{"formula": "c-Si", "case": "Fe_Si defect, charge -1, spin 5/2, about Td symmetry, nucleus: Si with 4 Si at 2.34 to 2.36 Å, 3.86 Å from the atom with the most spin, mean of 12 alike", "xc": "DD-PBE0 on HSE06 geometries", "remark": "the isotropic part lacks core polarization", "²⁹Si Fermi contact term [MHz]": -4.21, "A_dip(²⁹Si) (A∥ = A_iso + 2A_dip) [MHz]": -0.75}